First-principles data

Calculations on Cd4PbS3Te2 (R3m, #160) with LDA yield a volume of 30 Å^3/atom.